Simulation summary

Hf2N2Se (P63/mmc), (11-20) surface, 3.6 Å film by MS-PBEl => electron affinity 4.15 eV
Ni2Pu2Sn(100) surface (P4/mbm), 10.5 Å film by optPBE-vdW (remark: not the ground state) => average DOS within approximately ±0.2 eV of the Fermi level 2.957 states/eV per atom, spin polarisation in the vicinity of the Fermi level 83.83 %, largest on-site spin moment 5.345 μB